First-principles data

According to hybrid DFT (HSE06), ordered La2Se2.75S0.25 (Pm, monoclinic) has a density ρ of 5.997 g/cm^3, an average distance from each atom to its closest neighbor of 2.997 Å, a cell parameter a of 7.903 Å, a b of 4.277 Å, a unit-cell edge length c of 16.48 Å and a β (conventional cell) of 90.00 °. According to PBEsol+SOC, MgZrAuZn (F-43m, cubic) has an E_f of -0.47 eV/atom. At the DFT (r2SCAN) level, RbAg3Te2 (P-3m1, trigonal) (-0.8% biaxial strain in the (0001) plane) shows an ε_⊥ (normal to the (0001) plane) of 1.245 %. At the DFT (r2SCAN) level, Mo5Ir (Cmmm) (remark: without LO-TO splitting) shows a highest phonon wavenumber at q = 0 (without LO–TO splitting) of 255 cm^-1. At the SevenNet-l3i5 (machine-learned potential) level, AgPtCuAl (Pmmm, orthorhombic) shows a Hill shear modulus of 39.99 GPa, an E_Hill of 110.4 GPa, a Hill-averaged Poisson ratio of 0.380, a longitudinal wave velocity of the polycrystalline aggregate of 4.319 km s⁻¹, an isotropic aggregate V_S of 1.901 km s⁻¹ and a Debye temperature Θ_D from the average sound velocity of 260.5 K. According to optB88-vdW, ZrPt2S2Te4 (P3m1, trigonal) (+2.25% biaxial strain in the (0001) plane, other dimensions held) has a N(E) within ~0.2 eV of E_F of 0.472 states/eV per atom, an E_strained − E_unstrained of 11.22 meV atom⁻¹ and a ⟨σ_∥⟩ (tension positive) of 2.972 GPa. At the DFT (PBEsol) level, Nb3Cr (Immm, orthorhombic) shows a N(E) within ~0.2 eV of E_F of 1.081 states/eV per atom, an average Fermi velocity of 4.170 10⁵ m/s, a Hill shear modulus of 23.17 GPa, an E_Hill of 66.88 GPa, a Hill-averaged Poisson ratio of 0.443 and a longitudinal wave velocity of the polycrystalline aggregate of 5.138 km s⁻¹. At the DFT (r2SCAN) level, Ir2InPb (P4/mmm, tetragonal) (on the lattice of Ir2InGa) (remark: without LO-TO splitting) shows a highest phonon wavenumber at q = 0 (without LO–TO splitting) of 236 cm^-1.